First-principles data

Formula & Symmetry & System & Functional & Result \\
\hline
ZrGe$_2$O$_6$ & P-31m & +2.25% shear strain between [11-20] and [0001] & rigid-ion Morse (force field) & total energy per atom referenced to zero strain 2.934 meV atom⁻¹; stress in shear 4.015 GPa \\
ordered ZnS$_{0.25}$Se$_{0.25}$Te$_{0.5}$ & Cm & +1.5% uniaxial strain along [010] & r2SCAN & total energy per atom referenced to zero strain 1.279 meV atom⁻¹; uniaxial stress (tension positive) 1.091 GPa \\
ordered Sn$_{0.1}$Si$_{0.3}$Ge$_{0.6}$ & Cm & +1.12% shear strain between [010] and [100] & r2SCAN & total energy per atom referenced to zero strain 0.387 meV atom⁻¹; stress in shear 0.482 GPa \\
Sc$_4$SbTe$_4$ & C2/m & -1% uniaxial strain along [001] & PET-MAD-S 1.6 (machine-learned potential) & total energy per atom referenced to zero strain 0.622 meV atom⁻¹; uniaxial stress (tension positive) -0.693 GPa \\
BaPdZn$_2$ & R-3m & +1.2% biaxial strain in the (0001) plane & PET-OMAD-S (machine-learned potential) & total energy per atom referenced to zero strain 3.330 meV atom⁻¹; direction-averaged in-plane stress σ$_{ip}$ (positive for tension) 1.855 GPa \\
Y$_6$MoO$_{12}$ & R-3 & +3% uniaxial strain along [11-20], other dimensions held & r2SCAN & total energy per atom referenced to zero strain 8.521 meV atom⁻¹; uniaxial stress (tension positive) 6.449 GPa \\
Ba$_2$ScO$_3$F & P4/nmm & -2.4% uniaxial strain along [001] & r2SCAN & total energy per atom referenced to zero strain 3.367 meV atom⁻¹; uniaxial stress (tension positive) -2.768 GPa \\
ordered HgS$_{0.2}$Se$_{0.2}$Te$_{0.6}$ & R3m & +2% uniaxial strain along [0001] & SevenNet-l3i5 (machine-learned potential) & total energy per atom referenced to zero strain 2.047 meV atom⁻¹; uniaxial stress (tension positive) 0.985 GPa \\
Pb$_6$CdSTe$_6$ & R3m & +1.5% biaxial strain in the (0001) plane & GFN1-xTB (tight binding) & total energy per atom referenced to zero strain 2.797 meV atom⁻¹; direction-averaged in-plane stress σ$_{ip}$ (positive for tension) 1.037 GPa \\
Ir5Al4Ge & P4/mmm & +1% uniaxial strain along [110] & HSE06 & total energy per atom referenced to zero strain 1.292 meV atom⁻¹; uniaxial stress (tension positive) 2.973 GPa \\
ScAl$_5$N$_6$ & P3m1 & +3% biaxial strain in the (0001) plane, other dimensions held & r2SCAN & total energy per atom referenced to zero strain 27.58 meV atom⁻¹; direction-averaged in-plane stress σ$_{ip}$ (positive for tension) 12.78 GPa \\
SrO$_3$ & Aea2 & +1.5% shear strain between [100] and [010] & r2SCAN & total energy per atom referenced to zero strain 0.326 meV atom⁻¹; stress in shear 0.488 GPa \\